Simulation summary

AgV<sub>4</sub>Se<sub>8</sub> (C2/m) by r²SCAN → ρ<sub>calc</sub> 5.60 g/cm^3
Ca<sub>11</sub>Bi<sub>10</sub> (I4/mmm) by r2SCAN+rVV10 → ρ<sub>calc</sub> 6.37 g/cm^3
C<sub>10</sub>H<sub>18</sub>MnN<sub>4</sub>O<sub>10</sub> (C2/m) by r2SCAN+U+rVV10 (remark: elastically unstable) → ρ<sub>calc</sub> 1.81 g/cm^3
PrNiSb<sub>2</sub> (P4/nmm) by r²SCAN → ρ<sub>calc</sub> 7.67 g/cm^3
BaIn<sub>4</sub>Sn<sub>2</sub> (Cmmm) by r²SCAN → ρ<sub>calc</sub> 6.46 g/cm^3
Rh<sub>2</sub>FeGa (Fm-3m) by r²SCAN → ρ<sub>calc</sub> 10.3 g/cm^3
Ba2La2MgTi3O12 (R-3m) by r²SCAN → ρ<sub>calc</sub> 6.09 g/cm^3
InMo<sub>3</sub>S<sub>3</sub> (P6<sub>3</sub>/m) by r²SCAN → ρ<sub>calc</sub> 5.69 g/cm^3